First-principles data

HfTaSSe<sub>3</sub> (#156), neutral S self-interstitial (S<sub>i</sub>), supercell of 24 atoms
functional: r2SCAN
remark: doubtful: the average over energy may be far from the value at the Fermi level itself, and can even change the other way
mean density of states in a window of roughly ±0.4 eV centred on E<sub>F</sub>: 0.222 states/eV per atom